First-principles data

When an O vacancy near the interface of amorphous SiO2 on β-Ga2O3(-201) (1.0 Å into the β-Ga2O3 from interface 1) is calculated with r²SCAN (remark: one site in one model; a metastable level in HSE06; a nearby site is lower; a lower state of another sort isn't counted; the same calculation in HSE06 missed its lab check), the (+2/+1) charge-state transition level above the valence-band edge of β-Ga2O3 is 1.68 eV.
We ran HSE06 on an O vacancy with added N near the interface of amorphous Al2O3 on β-Ga2O3(-201) (β-Ga2O3, d = 1.1 Å from interface 1) (remark: one site in one model; this method missed its lab check) and found that its (+1/0) charge-state transition level above the valence-band edge of β-Ga2O3 is 1.60 eV and its (0/-1) charge-state transition level above the valence-band edge of β-Ga2O3 is 2.96 eV.